Computed values

the gas-phase reaction In(acnac) → In + acnac (acnac: 4-methylamino-3-penten-2-onato) was studied in ωB97M-V//PBE0-D3(BJ) (remark: not checked against measurements; spin-orbit coupling is treated only roughly), where its BDE at 298 K equals 342.7 kJ mol⁻¹, its Gibbs free energy of reaction at 298 K and 1 bar equals 300 kJ mol⁻¹, its Gibbs free energy of reaction at 500 K and 1 bar equals 271 kJ mol⁻¹ and its Gibbs free energy of reaction at 700 K and 1 bar equals 243 kJ mol⁻¹.